[B2GP-PLYP-D3(BJ)//ωB97X-D3(BJ)] gas-phase dissociation YCl2(NEt2) → YCl2 + NEt2 (remark: not checked against measurements): bond dissociation energy at 0 K = 3.85 eV
[PBE0-D3(BJ)//ωB97X-D3(BJ)] gas-phase dissociation BCl2(iPr-amd) → BCl(iPr-amd) + Cl, iPr-amd: N,N'-diisopropylacetamidinato (remark: not checked against measurements): bond dissociation energy at 0 K = 4.41 eV
[B2GP-PLYP-D3(BJ)//ωB97X-D3(BJ)] the gas-phase dissociation Zr(NHMe)(NMe2)3 → Zr(NMe2)3 + NHMe (remark: not checked against measurements): bond dissociation energy at 0 K = 4.04 eV
[CCSD(T)//ωB97X-D3(BJ)] the gas-phase dissociation YCl2(OtBu) → YCl2 + OtBu (remark: not checked against measurements): bond dissociation energy at 0 K = 5.31 eV
[CCSD(T)//ωB97X-D3(BJ)] gas-phase dissociation Zr(MeCp)Me → ZrMe + MeCp (remark: not checked against measurements; a ground state's spin is unsure; spin-contaminated): bond dissociation energy at 0 K = 4.57 eV
[CCSD(T)//ωB97X-D3(BJ)] the gas-phase dissociation InMe2(tBu) → InMe(tBu) + CH3 (remark: not checked against measurements): bond dissociation energy at 0 K = 2.64 eV
[B2GP-PLYP-D3(BJ)//ωB97X-D3(BJ)] gas-phase dissociation MnCp(CO)2(PH3) → MnCp(CO)(PH3) + CO (remark: not checked against measurements; the double hybrid and the other functionals disagree; a ground state's spin is unsure; spin-contaminated): bond dissociation energy at 0 K = 3.64 eV
[CCSD(T)//ωB97X-D3(BJ)] the gas-phase dissociation TiCp(OMe) → TiCp + OCH3 (remark: not checked against measurements; a ground state's spin is unsure): bond dissociation energy at 0 K = 5.19 eV
[ωB97M-V//ωB97X-D3(BJ)] the gas-phase dissociation Fe(CO)4(PF3) → Fe(CO)3(PF3) + CO (remark: not checked against measurements; the double hybrid and the other functionals disagree; a ground state's spin is unsure): bond dissociation energy at 0 K = 1.38 eV
[B2GP-PLYP-D3(BJ)//ωB97X-D3(BJ)] isolated THF adduct MoO2Cl2(thf) with one O atom split off to give MoOCl2(thf), thf: tetrahydrofuran (remark: not checked against measurements; a ground state's spin is unsure): bond dissociation energy at 0 K = 5.97 eV
[r2SCAN-D4//ωB97X-D3(BJ)] the gas-phase dissociation Co(CO)2(NO)(NMe3) → Co(CO)2(NMe3) + NO (remark: not checked against measurements): bond dissociation energy at 0 K = 2.60 eV
[CCSD(T)//ωB97X-D3(BJ)] gas-phase dissociation Ta(vinyl)Cl4 → TaCl4 + C2H3 (remark: not checked against measurements): bond dissociation energy at 0 K = 2.74 eV
[CCSD(T)//ωB97X-D3(BJ)] gas-phase dissociation AlCl2(OtBu) → AlCl(OtBu) + Cl (remark: not checked against measurements): bond dissociation energy at 0 K = 5.05 eV
[CCSD(T)//ωB97X-D3(BJ)] gas-phase dissociation MgCp(NHMe) → MgCp + NHMe (remark: not checked against measurements): bond dissociation energy at 0 K = 3.21 eV
[PBE0-D3(BJ)//ωB97X-D3(BJ)] the gas-phase dissociation TiPh(OMe)3 → Ti(OMe)3 + Ph (remark: not checked against measurements): bond dissociation energy at 0 K = 2.77 eV
[ωB97M-V//ωB97X-D3(BJ)] gas-phase dissociation Se(NH2)(OtBu) → Se(OtBu) + NH2 (remark: not checked against measurements): bond dissociation energy at 0 K = 2.54 eV
[r2SCAN-D4//ωB97X-D3(BJ)] gas-phase dissociation Zr(NMe2)3(O2CH) → Zr(NMe2)2(O2CH) + NMe2 (remark: not checked against measurements): bond dissociation energy at 0 K = 3.57 eV
[CCSD(T)//ωB97X-D3(BJ)] Co(CO)2(NH3) + NO dissociation channel of the isolated Co(CO)2(NO)(NH3) molecule (remark: not checked against measurements; some of this molecule's thresholds have a large triples correction; spin-contaminated): bond dissociation energy at 0 K = 2.22 eV
[ωB97M-V//ωB97X-D3(BJ)] gas-phase dissociation SbCl3(SMe2) → SbCl2(SMe2) + Cl (remark: not checked against measurements): bond dissociation energy at 0 K = 3.41 eV
[CCSD(T)//ωB97X-D3(BJ)] the gas-phase dissociation CrO2H(NMe2) → CrO2(NMe2) + H (remark: not checked against measurements; some of this molecule's thresholds have a large triples correction; spin-contaminated): bond dissociation energy at 0 K = 2.70 eV
[B2GP-PLYP-D3(BJ)//ωB97X-D3(BJ)] gas-phase dissociation MnCp(CO)2(NCMe) → MnCp(CO)(NCMe) + CO, NCMe: acetonitrile (remark: not checked against measurements; the double hybrid and the other functionals disagree; a ground state's spin is unsure; spin-contaminated): bond dissociation energy at 0 K = 3.08 eV
[B2GP-PLYP-D3(BJ)//ωB97X-D3(BJ)] the gas-phase dissociation GeF(hmds) → Ge(hmds) + F, hmds: bis(trimethylsilyl)amido (remark: not checked against measurements): bond dissociation energy at 0 K = 5.53 eV
[r2SCAN-D4//ωB97X-D3(BJ)] NbF5(thf) → NbF5 + thf in the gas phase, thf: tetrahydrofuran (remark: not checked against measurements): bond dissociation energy at 0 K = 1.13 eV
[B2GP-PLYP-D3(BJ)//ωB97X-D3(BJ)] gas-phase dissociation Y(OH)(OiPr)2 → Y(OH)(OiPr) + OiPr (remark: not checked against measurements): bond dissociation energy at 0 K = 4.85 eV